Simulation summary

According to r²SCAN, Sn4GeC3 in P-43m (remark: doubtful: it includes the strain energy of another functional's geometry) has a heat of formation of 0.75 eV/atom.